Simulation summary

According to DFT (r2SCAN), orthorhombic Ir₂Mg₂PtY₃Zn [Amm2] has a lowest plasmon of 12.80 eV.
According to DFT (r2SCAN), tetragonal GdPd₂Si₂ [I4/mmm] has a lowest plasmon of 15.16 eV.
According to DFT (r2SCAN), trigonal N₂SeU₂ [P3̄m1] has a lowest plasmon of 13.99 eV and a width of hyperbolic range of 0.00 eV.
According to DFT (r2SCAN), tetragonal Al₂CuIr₂Ti₂V [P4̄m2] has a lowest plasmon of 17.95 eV and a width of hyperbolic range of 0.00 eV.
At the DFT (r2SCAN) level, D03-ordered AlFe₃ shows a lowest plasmon of 16.98 eV.
According to DFT (r2SCAN), orthorhombic Ge₂Pt [Pnnm] has a lowest plasmon of 17.27 eV and a width of hyperbolic range of 0.12 eV.
At the DFT (r2SCAN) level, tetragonal Rh₃Sn [I4/mmm] shows a lowest plasmon of 21.05 eV.
According to DFT (r2SCAN), tetragonal BaCr₂P₂ [I4/mmm] has a lowest plasmon of 12.64 eV and a width of hyperbolic range of 0.00 eV.